First-principles data

crystal, symmetry, theory, computed electronic band gap [eV]
Sc2SbTe, R-3m, DFT-HSE06, 0.00